Calculated properties

Task: estimate the optB86b-vdW result for SnHfNb2S8 (P2/m, no. 10).
Answer: electronic density of states near the Fermi level (within about 0.4 eV) 0.430 states/eV per atom

Task: estimate the r2SCAN+SOC result for Sn replacing As (Sn_As) (4-fold site) in Ca2Ni4PAs3 (C222, no. 21) (1 in 9).
Answer: electronic density of states near the Fermi level (within about 0.4 eV) 0.557 states/eV per atom

Task: estimate the HSE06 result for Br replacing S (Br_S) (site 1 of 2) in Sn4AsSeS2 (P2/m, no. 10) (1 in 8).
Answer: electronic density of states near the Fermi level (within about 0.4 eV) 0.237 states/eV per atom

Task: estimate the HSE06 result for Pt substituting for Pd (site 2 of 4) in Pd9Au2Zn (P4/mmm) (1 in 36).
Answer: electronic density of states near the Fermi level (within about 0.4 eV) 0.714 states/eV per atom

Q: What does optB88-vdW give for Sn replacing Pt (Sn_Pt) in PtIn2 (Fm-3m, no. 225) (6.25% Sn) (remark: doubtful)?
A: The electronic density of states near the Fermi level (within about 0.4 eV) is 0.396 states/eV per atom.

Q: What does HSE06+D3(BJ) give for a neutral Cl vacancy defect (Vac_Cl) in ScHCl (R-3m, no. 166) (24-atom cell)?
A: The electronic density of states near the Fermi level (within about 0.4 eV) is 0.145 states/eV per atom.

Task: estimate the HSE06+D3(BJ) result for TaNbMoS5Se (P1, no. 1).
Answer: electronic density of states near the Fermi level (within about 0.4 eV) 0.459 states/eV per atom and energy relative to the composition-weighted average of Ta2MoS5Se and Nb2MoS5Se in their Cm forms -0.229 meV per atom

Task: estimate the MS-B86bl result for Nb2Ge (I4/mcm).
Answer: electronic density of states near the Fermi level (within about 0.4 eV) 0.700 states/eV per atom

Task: estimate the r2SCAN+rVV10 result for P replacing N (P_N) in Hf3Zr2C4N (R-3m, no. 166) (1 in 4).
Answer: electronic density of states near the Fermi level (within about 0.4 eV) 0.160 states/eV per atom

Task: estimate the BEEF-vdW result for a neutral Nb vacancy defect (Vac_Nb) (next to 3 C and 3 N) in HfNbCN (P3m1, no. 156) (32-atom cell).
Answer: electronic density of states near the Fermi level (within about 0.4 eV) 0.325 states/eV per atom

Task: estimate the PBEsol result for Nb replacing Mo (Nb_Mo) in MoAl12 (Im-3, no. 204) (1 in 4) (remark: doubtful).
Answer: electronic density of states near the Fermi level (within about 0.4 eV) 0.368 states/eV per atom

Q: What does PBEsol give for Ag replacing Rh (Ag_Rh) (site 2 of 2) in Ir5Rh3 (P4/mmm, no. 123) (16.7% Ag)?
A: The electronic density of states near the Fermi level (within about 0.4 eV) is 1.110 states/eV per atom.

Task: estimate the PBEsol result for a neutral Pt vacancy (site 1 of 3) in Ba2Pt5Ga4 (Fmmm) (33-atom cell).
Answer: electronic density of states near the Fermi level (within about 0.4 eV) 0.402 states/eV per atom

Task: estimate the r2SCAN+SOC result for Zn replacing Ag (Zn_Ag) in Mg2NiAg (P4/mmm, no. 123) (1 in 8).
Answer: electronic density of states near the Fermi level (within about 0.4 eV) 0.408 states/eV per atom

Q: What does HSEsol give for Ba3RuFe2O9 (P-3m1, no. 164)?
A: The electronic density of states near the Fermi level (within about 0.4 eV) is 0.085 states/eV per atom, the DOS spin polarization near E_F is 98.88 % and the maximum site-projected spin moment is 3.927 Bohr magnetons.

Q: What does PBEsol give for N replacing C (N_C) (next to 3 Si and 1 Ta) in TaTi2SiC4 (P3m1, no. 156) (1 in 16)?
A: The electronic density of states near the Fermi level (within about 0.4 eV) is 0.253 states/eV per atom.